Calculated properties

At the r2SCAN meta-GGA level, an H atom (neighbours Ga at 1.60 Å (which has 3 O), Zn at 1.77 Å (3 O); nearest O at 2.64 and 2.73 Å) at interstitial H (charge -1; as H on metal; nearest metals Ga at 1.6 Å, Zn at 1.8 Å, Zn at 2.9 Å, Zn at 3.2 Å and Zn at 3.3 Å) in amorphous InGaZnO4 (remark: such values missed their lab check, which had only other elements; a learned potential made the glass; the structure isn't a minimum in HSE06; usually not the lowest form at this charge) shows an electric quadrupole coupling constant C_Q of the ²H nucleus of 0.077 MHz and a η (EFG) of 0.28.